Calculated properties

We ran optB88-vdW on Ba2Cd2O2SeTe (P3m1) and found that its computed direct gap E_g,dir is 0.806 eV.

When Pb2ZrNbO6 (R3m) is calculated with HSE06, the atomic volume is 13.9 Å3/atom.

When Sc2HfZrTi4Sb4 (Amm2) is calculated with HSE06, the density of states within about 0.4 eV of the Fermi energy is 0.572 states/eV per atom and the maximum zone-centre vibrational frequency of the computational cell is 300.5 cm^-1.

We ran HSE06 on PbCdSnS3 (P3m1) and found that its atomic volume is 23.8 Å3/atom.

We ran HSE06 on In5GaP4Bi2 (P3m1) and found that its density of states within about 0.4 eV of the Fermi energy is 0.091 states/eV per atom.

When InGa5As6 (P31m) (-1.5% [11-20] uniaxial strain) is calculated with MACE-MPA-0 (machine-learned potential), the strain energy is 1.316 meV atom⁻¹ and the uniaxial stress (+ tensile, − compressive) is -1.137 GPa.

When CuIn2Cl4 (C2/m) is calculated with rVV10, the atomic volume is 25.3 Å3/atom.

We ran HSE06 on LaAuS2O (P21) and found that its computed bandgap is 2.15 eV.

We ran PET-MAD-S 1.6 (machine-learned potential) on Zr2Ti3VO2 (Imm2) (-2.4% [010] uniaxial strain) (remark: without LO-TO splitting) and found that its highest Γ-point phonon frequency is 533 cm^-1.

We ran AM05 on Cu2Sn3 (P-3m1) and found that its formation energy per atom is 0.07 eV per atom.

When LiCu2Si (Fm-3m) is calculated with WC, the formation energy per atom is -0.25 eV per atom.

We ran PET-OMAD-S (machine-learned potential) on Ti4GaSn (C2/m) and found that its bulk modulus K is 116 GPa.

We ran RS-DDH on PbMgSSe (P63mc) (at 1 GPa) and found that its computed bandgap is 2.10 eV.

When K2ScSbTe3S (Pm) (-2.4% [001] uniaxial strain) is calculated with PBEsol (remark: without LO-TO splitting), the highest Γ-point phonon frequency is 240 cm^-1.

We ran MACE-MPA-0 (machine-learned potential) on MoCuNi2 (I-4m2) and found that its C44 is 115.2 GPa, its isotropic Poisson ratio (VRH) is 0.332, its longitudinal sound velocity v_l (polycrystalline) is 5.892 km/s, its speed of sound (shear waves, polycrystal) is 2.956 km/s and its Debye temperature derived from elastic moduli is 428.1 K.

When ZnMoN2 (P63/mmc) is calculated with LDA (remark: doubtful: the gap is so narrow that the bands may be inverted), the hole effective mass (harmonic mean over directions) is 0.818 mₑ.